compound  symmetry  theory  result  measured
YPtCrO5  Pbam  r2SCAN+U  crystallographic density D_x 7.59 g/cm^3; E_compound − E_competing phases 94 meV per atom  -
La4AsO2  P3  r2SCAN+rVV10  crystallographic density D_x 6.51 g/cm^3; E_compound − E_competing phases 94 meV per atom; cohesive energy E_c 5.89 eV/atom; N(E_F) 0.42 per eV per atom  -
Cu5Si2  P-42c  r2SCAN  crystallographic density D_x 7.22 g/cm^3; E_compound − E_competing phases 60 meV per atom; cohesive energy E_c 4.13 eV/atom; N(E_F) 0.28 per eV per atom  -
Ni2PdSnO5  P1  r2SCAN+U+rVV10  crystallographic density D_x 6.76 g/cm^3; E_compound − E_competing phases 203 meV per atom  -
Mn2CrSbS6  C2/m  r2SCAN+rVV10  crystallographic density D_x 3.98 g/cm^3; E_compound − E_competing phases 80 meV per atom; cohesive energy E_c 3.93 eV/atom; N(E_F) 0.17 per eV per atom  -
TiSiOF6  P-1  r2SCAN+rVV10  crystallographic density D_x 2.90 g/cm^3; E_compound − E_competing phases 16 meV per atom; cohesive energy E_c 5.47 eV/atom  -
MgMoN2  P6_3/mmc  r2SCAN  crystallographic density D_x 6.38 g/cm^3; E_compound − E_competing phases -217 meV per atom; cohesive energy E_c 5.30 eV/atom  -
Cu3As2  P-42_1m  r2SCAN+rVV10  crystallographic density D_x 6.90 g/cm^3; E_compound − E_competing phases 30 meV per atom; cohesive energy E_c 3.67 eV/atom; N(E_F) 0.41 per eV per atom  -
CoAl2TiO6  P63mc  r2SCAN+U  crystallographic density D_x 4.24 g/cm^3; E_compound − E_competing phases 29 meV per atom  -
Sr2Cu2IrO5  Pnnm  r2SCAN  crystallographic density D_x 6.82 g/cm^3; E_compound − E_competing phases 61 meV per atom; cohesive energy E_c 4.92 eV/atom; N(E_F) 0.14 per eV per atom  -
MgCuZn3  P3  r2SCAN  crystallographic density D_x 6.44 g/cm^3; E_compound − E_competing phases 65 meV per atom; cohesive energy E_c 2.10 eV/atom; N(E_F) 0.32 per eV per atom  -
ZnFeInO4  P2/m  r2SCAN+U  crystallographic density D_x 6.00 g/cm^3; E_compound − E_competing phases 1 meV per atom  -
FeCN3H6Se2  P-1  r2SCAN+rVV10  crystallographic density D_x 2.75 g/cm^3; E_compound − E_competing phases 9 meV per atom; cohesive energy E_c 3.91 eV/atom  -
Mn2Co4SiAs  P4/mmm  r2SCAN  crystallographic density D_x 8.24 g/cm^3; E_compound − E_competing phases 23 meV per atom; cohesive energy E_c 4.46 eV/atom; N(E_F) 0.22 per eV per atom  -
TiGeMoO6  Pmn2_1  r2SCAN+U  crystallographic density D_x 5.54 g/cm^3; E_compound − E_competing phases 33 meV per atom  -
Ni3AgAs3  P2/m  r2SCAN+rVV10  crystallographic density D_x 8.21 g/cm^3; E_compound − E_competing phases 50 meV per atom; cohesive energy E_c 4.09 eV/atom; N(E_F) 0.43 per eV per atom  -
RuSi (ruthenium monosilicide)  P6_3/mmc  r2SCAN+rVV10  crystallographic density D_x 6.45 g/cm^3; E_compound − E_competing phases 665 meV per atom; cohesive energy E_c 5.76 eV/atom; N(E_F) 0.27 per eV per atom  RuSi (cubic, T^4, P213): density 8.3 g/cm³
Ta5Ge  P21/m  r2SCAN  crystallographic density D_x 15.43 g/cm^3; E_compound − E_competing phases 15 meV per atom; cohesive energy E_c 7.48 eV/atom; N(E_F) 0.72 per eV per atom  -
MnTiTe2  R-3m  r2SCAN  crystallographic density D_x 6.01 g/cm^3; E_compound − E_competing phases 145 meV per atom; cohesive energy E_c 3.68 eV/atom  -
SrMn3O4  P3_121  r2SCAN+U  crystallographic density D_x 4.65 g/cm^3; E_compound − E_competing phases 55 meV per atom  -
Ni3InN  Pm-3m  r2SCAN  crystallographic density D_x 8.96 g/cm^3; E_compound − E_competing phases -37 meV per atom; cohesive energy E_c 4.37 eV/atom; N(E_F) 0.30 per eV per atom  -
Bi2ZnTiO6  Cm  r2SCAN+D4  crystallographic density D_x 7.63 g/cm^3; E_compound − E_competing phases 38 meV per atom  -
BaMn2As2 (barium manganese arsenide)  I4/mmm  r2SCAN  crystallographic density D_x 5.64 g/cm^3; cohesive energy E_c 3.84 eV/atom  -
Cu2WO6  P6_3/mcm  r2SCAN  crystallographic density D_x 7.55 g/cm^3; E_compound − E_competing phases 258 meV per atom; cohesive energy E_c 4.76 eV/atom  -